Simulation summary

Q: What does GFN1-xTB (tight binding) give for 3R-MoSSe (+3% axial strain along [11-20] at fixed cross-section)?
A: The elastic strain energy is 6.877 meV atom⁻¹ and the uniaxial normal stress (compression negative) is 3.785 GPa.

Task: estimate the DFT (PBE) result for zirconium titanate (#65) (-2.4% biaxial strain parallel to (100)).
Answer: elastic strain energy 23.17 meV atom⁻¹ and average in-plane stress (tensile positive) -13.30 GPa

Q: What does MACE-MPA-0 (machine-learned potential) give for In3GaAs4 (#215) ([111] axis strained uniaxially by +0.8%)?
A: The elastic strain energy is 0.465 meV atom⁻¹ and the uniaxial normal stress (compression negative) is 0.660 GPa.

Q: What does PET-MAD-S 1.6 (machine-learned potential) give for body-centered cubic vanadium (+1.5% biaxial strain parallel to (110))?
A: The elastic strain energy is 1.710 meV atom⁻¹ and the average in-plane stress (tensile positive) is 1.295 GPa.